Computed values

HgCd2S3 (space group Cmc21) by r2SCAN+rVV10 → VB1–VB2 splitting 0.00 eV
GdDyCCl2 (space group P3m1) by r2SCAN+rVV10 shifted to the HSE06 gap (remark: 4f levels left out) → calculated energy difference ΔE (absorption onset minus band gap) 0.04 eV, threshold energy for direct absorption of 10 per micrometer 1.40 eV, direct contribution to the absorption coefficient at 589 nm 19 per μm, ideal solar cell efficiency for a 0.5 μm thick absorber with direct absorption only 32.2 %
YHfZr2N4 (space group R3m) by r²SCAN → interband imaginary permittivity ε″ at 3 eV 0.89, interband imaginary permittivity ε″ at 5 eV 4.1
palladium(II) fluoride (PdF2) (space group P21/c) by r2SCAN+rVV10 → conduction-band effective mass 2.10 m0
BaMgZn2Al (space group I-4m2) by r²SCAN → R at λ = 450 nm 58 %, R at λ = 550 nm 60 %, R at λ = 633 nm 56 %, R at λ = 650 nm 55 %
Cu2CoGeSe4 (space group Pmn21) by r²SCAN → Co quadrupolar coupling magnitude 19.7 MHz, highest ν_NQR(Co) 4.18 MHz, main component Vzz of the EFG tensor at Ge 0.79 ×10²¹ V/m², EFG asymmetry parameter η at the Ge site 0.51, Ge quadrupolar coupling magnitude 3.72 MHz, highest ν_NQR(Ge) 0.607 MHz
Sr4GaP4 (space group P42/nmc) by r2SCAN+rVV10 → main component Vzz of the EFG tensor at Sr -2.76 ×10²¹ V/m², EFG asymmetry parameter η at the Sr site 0.44, Sr quadrupolar coupling magnitude 20.4 MHz, highest ν_NQR(Sr) 3.34 MHz, main component Vzz of the EFG tensor at Ga 0.92 ×10²¹ V/m², EFG asymmetry parameter η at the Ga site 0.00
CrAs (space group P63/mmc) by r²SCAN → real part of the dielectric function at 633 nm 9.6, optical dielectric constant (imaginary part, 633 nm) 12
C16H32In2N4 (space group P-1) by r2SCAN+rVV10 → conduction-band effective mass 5.50 m0
Y5Ni2Au2 (space group Cmce) by r²SCAN → E_form -0.56 eV/atom
Sn4Te3Se (space group Cmmm) by r2SCAN+rVV10 → partial DOS of Sn 5s states at EF per eV and Sn atom 0.002, partial DOS of Sn 5p states at EF per eV and Sn atom 0.013, partial DOS of Te 5s states at EF per eV and Te atom 0.002, partial DOS of Te 5p states at EF per eV and Te atom 0.003, partial DOS of Se 4p states at EF per eV and Se atom 0.004
Y2Mg2Ni15 (space group R-3m) by r²SCAN → main component Vzz of the EFG tensor at Y 6.14 ×10²¹ V/m², EFG asymmetry parameter η at the Y site 0.00, main component Vzz of the EFG tensor at Mg 2.08 ×10²¹ V/m², EFG asymmetry parameter η at the Mg site 0.00, Mg quadrupolar coupling magnitude 10.0 MHz, highest ν_NQR(Mg) 3.00 MHz